{"compound": "β-trisilicon tetranitride", "system": "magnesium-vacancy pair (Mg_Si–V_N), 3-coordinate N site, mean N–Si bond length 1.73 Å, spin-only moments 0 μB (charge -1) and 1 μB (charge -2)", "method": "HISS", "remark": "such values missed their lab check", "vertical PL energy, conduction band electron captured by the defect at q = -1 [eV]": 0.65, "vertical defect-to-conduction-band transition energy, initial charge -2 [eV]": 2.78, "vertical photoluminescence energy for hole capture at charge -2 [eV]": 3.85, "vertical photoionisation energy for hole release from charge state -1 [eV]": 5.98}
{"compound": "near-interface oxygen vacancy in a-SiO2/a-InGaZnO4, structural model 2", "system": "a-SiO2 side, 1.7 Å from interface 1, site with 2 Si nearest neighbors", "method": "DFT-HSE06", "remark": "one site in one model; a metastable level; a nearby site is lower; a lower state of another sort isn't counted; includes a wider rearrangement of the stack; not converged with the cell's size; this method missed its lab check", "(+2/+1) charge transition level above the VBM of amorphous InGaZnO4 [eV]": 2.61, "EC − Et (+2/+1, a-InGaZnO4) [eV]": 0.02, "(+2/+1) charge transition level above the VBM of amorphous SiO2 [eV]": 3.98, "EC − Et (+2/+1, a-SiO2) [eV]": 3.49, "(+1/0) charge transition level above the VBM of amorphous InGaZnO4 [eV]": 1.84, "EC − Et (+1/0, a-InGaZnO4) [eV]": 0.78}
{"compound": "gaseous SCl2", "system": "name: sulfur dichloride", "method": "binary-encounter-Bethe (BEB) theory on Hartree-Fock orbitals with an ωB97M-V threshold", "remark": "not checked against measurements", "10 eV total electron ionisation (EI) cross-section [Å²]": 0.0739, "12 eV total electron ionisation (EI) cross-section [Å²]": 0.426, "15 eV total electron ionisation (EI) cross-section [Å²]": 1.34, "20 eV total electron ionisation (EI) cross-section [Å²]": 3.61, "30 eV total electron ionisation (EI) cross-section [Å²]": 6.67, "50 eV total electron ionisation (EI) cross-section [Å²]": 9.08}
{"compound": "α-aluminum(III) oxide", "space_group": "R-3c, rhombohedral", "system": "vacancy-vacancy pair (V_O–V_O), most favourable atomic arrangement for each defect charge", "method": "DD-r2SCAN", "remark": "not checked against measurements", "E(0/+) - E_VBM [eV]": 5.51, "∂(ε(+1/0) − E_VBM)/∂P [meV/GPa]": -12, "d[EC − ε(+1/0)]/dP [meV/GPa]": 62}
{"compound": "OH-terminated amorphous SiO2 (4.1 OH nm⁻²)", "system": "reaction O-H* + HfCp2Cl2 → O-Hf(C5H5)Cl2* + CpH (HfCp2Cl2 = dichlorobis(cyclopentadienyl)hafnium) at a full inhibitor layer of (dimethylamino)trimethylsilane (bound by SiMe3(NMe2) + H* → SiC3H9* + C2H7N; 2.8 per nm²), less one molecule per cell,, 1.45 nm² slab cell, gas phase at 10 Pa", "method": "transition-state theory on rev-vdW-DF2//r2SCAN+rVV10", "remark": "not checked against measurements; one patch of a glass that a learned potential made; the slab has a lower form; with estimated vibrations", "log10 of the net rate per site in s⁻¹ at 150 °C, for this reaction in the absence of competing ones": -18.9, "log10 of the net rate per site in s⁻¹ at 250 °C, for this reaction in the absence of competing ones": -15.9, "log10 of the net rate per site in s⁻¹ at 350 °C, for this reaction in the absence of competing ones": -13.9}
{"compound": "Cu2O(100) surface bearing 5.6 bridging OH groups per nm², representing the native oxide of copper", "system": "reaction Ru(EtCp)2 → C14H17Ru* + H* (by C-H scission, and then H2O leaves to the gas; Ru(EtCp)2 = bis(ethylcyclopentadienyl)ruthenium) at a full inhibitor layer of ethanol (bound by EtOH + OH* → C2H5O* + H2O; 5.6 per nm²), less one molecule per cell,, 1.43 nm² periodic slab model", "method": "rev-vdW-DF2//r2SCAN+rVV10", "remark": "not checked against measurements; from a constrained structure, not a true saddle; the highest top is that of the by-product's leaving", "ΔE‡ relative to the separated reactants [eV]": 1.34, "barrier height measured from the adsorbed state [eV]": 1.91, "energy of an earlier top, at which the bonds change (relative to the separated reactants) [eV]": 1.08}
{"compound": "amorphous phase of InGaZnO4 (270 K/ps quench)", "system": "Ga atom (bonded to 4 O; 3.08 Å from the defect) at interstitial H (charge +1; as a hydroxyl; nearest metals Zn at 2.3 Å, In at 2.5 Å, Zn at 2.8 Å, In at 2.9 Å and Zn at 3.1 Å)", "method": "HSE06 on r2SCAN geometries", "remark": "such values missed their lab check; a learned potential made the glass", "nuclear quadrupole coupling constant C_Q of ⁷¹Ga [MHz]": 14.4}
{"compound": "reaction [Ru(NH3)4(H2O)2]²⁺ + NH3 ⇌ [Ru(NH3)5(H2O)]²⁺ + H2O in aqueous solution", "method": "ωB97M-V/SMD//B3LYP-D4 with 12 explicit outer waters plus a DLPNO-CCSD(T) correction found without them", "remark": "the same calculation in ωB97M-V/SMD missed its lab check; the method's mean absolute error on like measurements is 2.3 log units", "log stability constant (log₁₀ K) at 25 °C": 6.2}
{"compound": "Pca2₁ ZrO2 with 6.25% Gd on cation sites, compensated by vacancies on 1.56% of O sites", "system": "σ = 0, single SQS configuration, Zr30Gd2O63", "method": "DFT (LDA)", "remark": "not checked against measurements", "lattice constant a [angstrom]": 5.216, "unit-cell parameter b [angstrom]": 5.043, "cell parameter c [angstrom]": 5.073}
{"compound": "hydroxylated rutile SnO2(110), with 4.7 terminal OH and 4.7 bridging OH per nm²", "system": "reaction O-H* + SnI4 → O-SnI3* + HI (first ligand exchange), 1.29 nm² cell", "method": "HSE06-D3(BJ)//r2SCAN+rVV10", "remark": "r2SCAN+rVV10 missed its lab check on barriers; a higher saddle may lie on the way; includes a rearrangement after desorption; no saddle was found; other bonds change too; sensitive to the slab's thickness", "max(Ej − Ei) over all states i and later states j of the reaction path, including the desorbed state [eV]": 1.12}
{"compound": "gaseous FeBr2", "system": "name: iron dibromide", "method": "ωB97X-D3(BJ)", "Hirshfeld partial charge on iron [e]": 0.46, "q_Hirshfeld per Br atom [e]": -0.23, "Fe Hirshfeld spin population": 3.72, "Hirshfeld spin population ρ_spin of each Br": 0.14}
{"compound": "interstitial O in amorphous In-Ga-Zn oxide (In:Ga:Zn = 10:1:1)", "system": "mean over sites", "method": "DFT-r2SCAN", "remark": "a learned potential made the glass; not checked against measurements, and a related check on crystals missed", "E(2−/0) - E_VBM [eV]": 0.56}
{"compound": "reaction NH2* + O* → NH* + OH* on Ru/Si-terminated CsCl-type RuSi(110)", "method": "optB88-vdW//rev-vdW-DF2", "remark": "the same calculation in rev-vdW-DF2 missed its lab check; a lower minimum lies just before the saddle", "activation barrier with respect to the separately adsorbed reactants [eV]": 0.80}
{"compound": "aluminium nitride (AlN)", "space_group": "P63mc, hexagonal", "system": "hexagonal wurtzite, shear plane (10-11), shear direction [-12-10], cell otherwise free to deform", "method": "DFT-r2SCAN", "relative change in shear-plane spacing at 21% shear strain [%]": 0.9, "relative change in shear-plane spacing at 24.5% shear strain [%]": 1.2, "relative change in shear-plane spacing at 26.2% shear strain [%]": 1.4, "relative change in shear-plane spacing at 28% shear strain [%]": 1.6}
{"compound": "pristine Ru(0001)", "system": "reaction C2H5S* → C2H5* + S* at a full inhibitor layer of ethanethiol (bound by EtSH → C2H5S* + ½ H2; 6.3 per nm²), 1.57 nm² periodic slab model", "method": "r2SCAN+rVV10", "remark": "this method missed its lab check on layers' densities and losses; the products may lie far above their lowest places", "reaction energy with products adsorbed [eV]": -0.01}
{"compound": "monoclinic zirconium(IV) oxide", "system": "vanadium at the zirconium position", "method": "DFT-HSE06", "remark": "less sure for a partly filled d or f shell; the host's gap may be too narrow; this method missed its lab check", "E(0/+) - E_VBM [eV]": 1.86, "E_CBM - E(0/+) [eV]": 3.40, "E(−/0) - E_VBM [eV]": 2.48, "E_CBM - E(−/0) [eV]": 2.79, "E(2−/−) - E_VBM [eV]": 4.53, "E_CBM - E(2−/−) [eV]": 0.74}
{"compound": "a-InGaZnO (In:Ga:Zn = 1:2:1)", "system": "O atom (bonded to 2 Ga and 1 Zn; 3.02 Å from the defect) at an O vacancy (charge +2; the missing O was bonded to 3 Ga; nearest metals Ga at 2.5 Å, Ga at 2.7 Å, Ga at 3.3 Å, Zn at 3.3 Å and Zn at 3.4 Å)", "method": "DFT-r2SCAN", "remark": "such values missed their lab check; a learned potential made the glass; includes a lasting rearrangement of the glass", "¹⁷O quadrupolar coupling constant C_Q [MHz]": -6.11, "quadrupolar asymmetry": 0.57}
{"compound": "4H-carborundum", "system": "zinc at the carbon position (Zn_C), 4H polytype, neutral defect on the hexagonal C site with 2 unpaired electrons, orientational average", "method": "r2SCAN + T-matrix and Boltzmann transport", "remark": "this method missed its lab check; leaves out scattering by the defect's spin or reorientation; may not be converged in the phonon mesh; rough, as it's largely extrapolated to long waves", "lattice part of the thermal conductivity at 300 K with 1 × 10²¹ defects per cm³ [W m-1 K-1]": 44.5}
{"compound": "the reaction CCHCHCCHC* → CCHCHC* + CHC* on Si-terminated C54-TiSi2(111)", "method": "rev-vdW-DF2", "remark": "this method missed its lab check; the surface itself rearranges", "activation energy (Ea) relative to the adsorbed reactant state [eV]": 1.95}
{"compound": "hydrogenated amorphous silicon carbonitride (SiCN:H) with 39% H (modelled as Si36N22C28H54)", "system": "one HF molecule, at one cell's lowest site, centred 2.25 Å from the nearest atom of the undisturbed glass, closest contact H to N 1.53 Å", "method": "r2SCAN on r2SCAN+rVV10 geometries", "remark": "not checked against measurements; the glass is a bond-switching model; for the intact gas, which may also react with the glass", "energy of solution from the gas phase (negative if energetically favourable) [eV]": -0.67}
{"compound": "gas-phase insertion Pt(CH3)2(cod) + SiF2 → Pt(SiF2CH3)(CH3)(cod)", "system": "cod: 1,5-cyclooctadiene", "method": "ωB97X-D3(BJ)", "ΔS‡ (298 K, 1 bar, singlet path, vs. separated reactants) [J/(mol K)]": -183.0, "ΔE_ZPE (singlet TS minus separated reactants) [kJ/mol]": 7.1}
{"compound": "CHNH2 adsorbate on CoSi2(111), Si-terminated", "method": "rev-vdW-DF2", "remark": "this method missed its lab check", "energy of formation from CH4(g), NH3(g) and H2(g) [eV]": 1.21}
{"compound": "the reaction Ni(NO)* → Ni* + NO* on Al/Ni-terminated NiAl(110)", "method": "harmonic transition-state theory on r2SCAN+rVV10//rev-vdW-DF2", "remark": "the same calculation in rev-vdW-DF2 missed its lab check on barriers; an earlier saddle may be higher", "log10 of the forward rate coefficient in s⁻¹ at 200 °C": 3.9, "log10 of the forward rate coefficient in s⁻¹ at 300 °C": 5.2, "log10 of the forward rate coefficient in s⁻¹ at 400 °C": 6.1, "base-10 logarithm of the per-site reverse rate constant in s⁻¹ at 300 °C and unit coverages": 8.0}
{"compound": "polar orthorhombic (Pca21) Hf0.5Zr0.5O2 with N on 1.56% of the anion sites and F on 1.56% of the anion sites", "system": "unstressed, one Hf16Zr16O62NF special quasi-random structure, single-domain, long axis labelled 1, positive 3 along the polarization relative to the fluorite parent phase", "method": "DFT-PBEsol", "remark": "not checked against measurements", "piezoelectric strain constant d33 [pm/V]": -1.8, "piezoelectric strain constant d31 [pm/V]": -2.4, "piezoelectric strain constant d32 [pm/V]": -2.4, "piezoelectric strain constant d15 [pm/V]": -2.8, "piezoelectric strain constant d24 [pm/V]": 8.2, "effective piezoelectric coefficient d33,f of a clamped film along c [pm/V]": -3.40}
{"compound": "amorphous oxide of Ga and Zn in the atomic ratio 1:5", "system": "O atom (bonded to 3 Zn at 1.90 to 1.94 Å) (the lower in coupling of 2 such), no defects, quench #1", "method": "LAK on r2SCAN geometries", "remark": "such values missed their lab check; a learned potential made the glass; the sign means little, as η is near 1", "¹⁷O quadrupolar coupling constant C_Q [MHz]": -2.19}
{"compound": "gaseous OsO2Cl2", "system": "name: dichlorodioxoosmium", "method": "ωB97M-V//ωB97X-D3(BJ)", "contribution of osmium 5d atomic orbitals to the molecular orbital that loses an electron on vertical ionization [%]": 51, "contribution of chlorine 3p atomic orbitals to the molecular orbital that loses an electron on vertical ionization [%]": 33, "contribution of oxygen 2p atomic orbitals to the molecular orbital that loses an electron on vertical ionization [%]": 14, "hole-orbital RMS radius (vertical ionisation) [angstrom]": 1.7}
{"compound": "rock-salt MgO with 1 Be for Mg in 16 formula units", "system": "(111) film at +2% biaxial strain, space group Cm", "method": "DFT-PBEsol", "remark": "not checked against measurements", "strain energy with respect to the stress-free structure [meV per formula unit]": 15.8, "mean in-plane stress σ∥ (tension positive) [GPa]": 6.6}
{"compound": "gaseous FeBr(CO)2", "system": "name: bromodicarbonyliron", "method": "ωB97M-V//ωB97X-D3(BJ)", "remark": "not checked against measurements; a ground state's spin is unsure", "vertical ionisation energy (VIE) [eV]": 8.20, "IP_ad [eV]": 7.72}
{"compound": "wz-CoO(0001) with 5.7 bridging OH nm⁻², as a model of the native oxide on cobalt", "system": "Mo(CO)6 adsorbed, 1.40 nm² periodic slab model", "method": "optB88-vdW//r2SCAN+rVV10", "remark": "not checked against measurements; this method nearly closes the oxide's gap", "ΔE_ads for the molecularly adsorbed state (negative = stable) [eV]": -0.61}
{"compound": "gaseous TaF5(OMe2)", "system": "name: (dimethyl ether)pentafluorotantalum", "method": "binary-encounter-Bethe (BEB) theory on Hartree-Fock orbitals with an ωB97M-V threshold", "remark": "not checked against measurements; Hartree-Fock's electronic state may differ from DFT's", "12 eV total electron ionisation (EI) cross-section [Å²]": 0.00342, "15 eV total electron ionisation (EI) cross-section [Å²]": 0.199, "20 eV total electron ionisation (EI) cross-section [Å²]": 1.55, "30 eV total electron ionisation (EI) cross-section [Å²]": 6.04, "50 eV total electron ionisation (EI) cross-section [Å²]": 11.0, "70 eV total electron ionisation (EI) cross-section [Å²]": 13.0}
{"compound": "displacement of one H2O from [Ni(HO2)2(H2O)4] by HO2⁻ to yield [Ni(HO2)3(H2O)3]⁻ in water", "system": "ligand, in any protonation state: peroxide", "method": "r2SCAN-D4/SMD//B3LYP-D4 with 12 explicit outer waters", "remark": "the same calculation in ωB97M-V/SMD missed its lab check; the method's mean absolute error on like measurements is 1.9 log units", "log stability constant (log₁₀ K) at 25 °C": 2.7}
{"compound": "Au_2 cluster on the clean TaC(100) surface", "system": "lowest-energy 3D or upright configuration", "method": "r2SCAN+rVV10", "shortest Au-Au internuclear distance in the cluster [angstrom]": 2.49, "nearest-neighbor distance to a surface C atom [angstrom]": 2.07, "overall charge state of the cluster from Bader charge analysis [e]": -0.46, "total Hirshfeld spin moment of the cluster [Bohr magnetons]": 0.0, "metal–support adhesion energy of the whole cluster, with the free cluster held in its adsorbed shape (positive if bound) [eV]": 2.91}